Simulation summary

Compound	Symmetry	System	Theory	Result
Ho(SeO3)Cl	Pnma, no. 62	-	r2SCAN meta-GGA	VB1–VB2 splitting 0.00 eV
MgAu6Zn12	R-3, no. 148	-	r2SCAN meta-GGA	V_zz at the Mg nucleus 1.33 ×10²¹ V/m²; Mg quadrupolar asymmetry parameter η_Q 0.00; magnitude of the Mg quadrupole coupling constant 6.38 MHz; maximum magnesium nuclear quadrupole resonance (NQR) frequency 1.91 MHz
V2Ni5Ir2	P-1	-	r2SCAN meta-GGA	DOS at the Fermi level 1.00 per eV per atom
Ba12Ga7O	R-3, no. 148	-	r2SCAN meta-GGA	avg. Bader charge (Ba) 1.02 e; avg. Bader charge (Ga) -1.43 e; avg. Bader charge (O) -1.49 e
HfZrC	C2/m, no. 12	-	r2SCAN meta-GGA	bare Drude plasma energy 3.87 eV; lowest principal unscreened plasma frequency 3.17 eV; lowest bulk plasmon energy 17.38 eV; plasmonic quality factor −ε_1/ε_2 at 633 nm 0.15; solar absorptance at zero transmittance 48 %; fraction of daylight transmitted by a 10-nm-thick film 37 %
Y2Sc3Ru2	C2/m	-	r2SCAN meta-GGA	wavelength of the reflectance dip 720 nm; reflectance at the dip minimum 50 %
Ba6Ir2Ag	P-31m	193Ir Mössbauer spectrum	r2SCAN meta-GGA	isomeric shift of iridium referred to Ir metal 3.16 mm/s
TiTaSe4	C2/m	-	r²SCAN+rVV10	reflectivity at 450 nm 22 %; reflectivity at 550 nm 33 %; reflectivity at 633 nm 43 %; reflectivity at 650 nm 44 %
KRhF4	P21/c, no. 14	-	r²SCAN+SOC	spin splitting ΔE_VB 0.00 meV; k-linear spin-splitting coefficient of the valence band 0.00 eV Å; conduction band spin-splitting energy 0.00 meV; conduction-band spin-splitting coefficient α 0.00 eV Å
La2BiF11	Ibam, no. 72	-	r²SCAN shifted to the HSE06 gap	lowest photon energy with direct absorption coefficient α_dir ≥ 1 μm⁻¹ 3.95 eV; theoretical absorption edge offset above E_g 0.54 eV; lowest photon energy with direct absorption coefficient α_dir ≥ 10 μm⁻¹ 4.60 eV; 589 nm absorption coefficient due to k-conserving transitions 0.00 per μm; ideal solar cell efficiency η (thickness L = 0.5 μm, direct absorption) 0.3 %
BaCa2Si2	P21/m, no. 11	-	r2SCAN meta-GGA	average volume per atom 30.1 Å3/atom
Sc3AlGe2	Immm, no. 71	-	r2SCAN meta-GGA	volume-specific absorption cross-section σ_abs/V of a small sphere in H₂O (400–700 nm) 14 μm²/μm³; volume-specific absorption cross-section σ_abs/V of a small sphere in H₂O (700–1350 nm) 5.6 μm²/μm³
K2TlCeCl6	P21/c, no. 14	-	r²SCAN+U shifted to the HSE06 gap	lowest photon energy with direct absorption coefficient α_dir ≥ 1 μm⁻¹ 6.16 eV; theoretical absorption edge offset above E_g 1.37 eV; lowest photon energy with direct absorption coefficient α_dir ≥ 10 μm⁻¹ 7.19 eV; 589 nm absorption coefficient due to k-conserving transitions 0.00 per μm; ideal solar cell efficiency η (thickness L = 0.5 μm, direct absorption) 0.0 %
Nb2Ni3S8	Pbam, no. 55	-	r2SCAN meta-GGA	bulk modulus B_0 36 GPa
At2Cl	C2	-	r²SCAN shifted to the HSE06 gap+SOC	static index of refraction (electronic only) 2.72; optical permittivity ε_opt 7.42; refractive index at 589 nm 3.46; zero-frequency electronic birefringence Δn(0) 1.046; birefringence at 589 nm 1.780; lowest photon energy with direct absorption coefficient α_dir ≥ 1 μm⁻¹ 1.55 eV
Pt2RhSb	Cmmm, no. 65	-	r2SCAN meta-GGA	ρλ figure of merit along the worst transport axis 31.2 ×10⁻¹⁶ Ω m²